[PBEsol] HfCrP (Pnma, No. 62), (001) surface plane, 3.7 Å thick film: density of electronic states g(E) within roughly 0.2 eV on either side of the Fermi level = 0.887 states/eV per atom, DOS spin polarization near EF = -6.33 %, largest atomic spin magnetic moment = 0.369 Bohr magnetons
[MACE-MPA-0 (machine-learned potential)] Pt4Au4MgAg7 (R3m, No. 160): GH = 36.04 GPa, Young's modulus E in the Hill approximation = 98.71 GPa, highest Γ-point phonon frequency of the simulation cell = 222.5 cm^-1, mixing energy relative to PtAuAg2 and PtAuMg2 in the R-3m structure = -26.44 meV atom⁻¹, polycrystalline Poisson's ratio ν (Hill average) = 0.369, isotropic aggregate VP = 3.492 km s⁻¹
[MEAM (force field)] Pd4Cu5 (I4/mmm, No. 139), (110) surface plane, 5.7 Å thick film: specific surface energy = 1.40 J m-2
[EV93] In3PSb2 (P-3m1, No. 164), silicon at the phosphorus position, sublattice concentration 1/4: density of electronic states g(E) within roughly 0.4 eV on either side of the Fermi level = 0.493 states/eV per atom
[HSE06] BaRhIn2, (001) film, ≈8 Å thick, In → Al substitution at the outermost In sites: WF = 3.65 eV
[WC] BaCa2Mg (P4/mmm, No. 123), (110) surface plane, 5.5 Å thick film (remark: doubtful): WF = 2.56 eV
[r²SCAN] In2Ga2N3As (Cm, No. 8), neutral arsenic antisite on the gallium site (site 1 of 2), calculated in a cell of 32 atoms: average outward displacement of the defect's nearest neighbors = 0.170 Å, maximum displacement of a host atom from its unrelaxed position = 0.203 Å
[r2SCAN+D3(BJ)-ATM] Ruddlesden-Popper Ba2ZrO4, (100) surface plane, 6.3 Å thick film: valence band maximum below the vacuum level = 3.73 eV
[HSE06] Ga5AlP5Sb (Pmm2, No. 25), neutral gallium vacancy defect (site 2 of 5), calculated in a cell of 24 atoms (remark: doubtful): computed largest energy gap near the Fermi level = 0.564 eV, total spin magnetic moment of the cell = 0.250 Bohr magnetons, largest atomic spin magnetic moment = 0.202 Bohr magnetons
[r2SCAN+D3(BJ)] TeBr4 (P-1), neutral Te interstitial, 30-atom cell, Br-rich (remark: doubtful: it includes the strain energy of another functional's geometry): E_form = 4.09 eV
[PBEsol] Sc6GaN7 (C2/m), S substituting for N (site 4 of 4), 1 in 21: substitution energy = 1.11 eV
[PBEsol] LaRh2PtB (P4/mmm, No. 123), neutral nitrogen interstitial, relative to the pure elements, supercell of 30 atoms: E_form = 1.28 eV